Computed values

With r²SCAN, we obtain for monoclinic GaAl3Pd2La2Ge2 (C2, No. 5) a volume of 20 Å³ per atom.